AlN, Be dopant on an Al site, charge 0, spin 1/2, about C3v symmetry, nucleus: Be with 3 N at 1.72 Å, part of the defect, 2.57 Å from the atom with the most spin by HSE06 => isotropic part of the beryllium-9 hyperfine coupling tensor 1.30 MHz, axial component b of the beryllium-9 hyperfine tensor (A∥ = A_iso + 2b) -0.59 MHz, beryllium-9 nuclear quadrupole coupling constant (NQCC) 2.00 MHz, electric field gradient asymmetry parameter 0.00, site spin magnetisation (Voronoi-cell integration) 0.007 electrons, N_s↑ − N_s↓ in the atom's PAW sphere -0.001 electrons
GaN, Zn–Be complex (Zn_Ga–Be_Ga), charge -1, spin 1/2, about C1 symmetry, nucleus: Be with 4 N at 1.80 to 1.83 Å, part of the defect, 1.81 Å from the atom with the most spin by r2SCAN on HSE06 geometries => isotropic part of the beryllium-9 hyperfine coupling tensor 4.26 MHz, axial component b of the beryllium-9 hyperfine tensor (A∥ = A_iso + 2b) -0.80 MHz, beryllium-9 nuclear quadrupole coupling constant (NQCC) 0.25 MHz, site spin magnetisation (Voronoi-cell integration) -0.005 electrons
h-BN [P63/mmc], Be on B's site next to Be on B's site, at the measured lattice, charge 0, spin 1, about C1 symmetry, nucleus: Be with 3 N at 1.55 to 1.59 Å, part of the defect, 1.59 Å from the atom with the most spin by r2SCAN on HSE06 geometries => isotropic part of the beryllium-9 hyperfine coupling tensor 2.91 MHz, axial component b of the beryllium-9 hyperfine tensor (A∥ = A_iso + 2b) -0.83 MHz, beryllium-9 nuclear quadrupole coupling constant (NQCC) 2.28 MHz, site spin magnetisation (Voronoi-cell integration) 0.012 electrons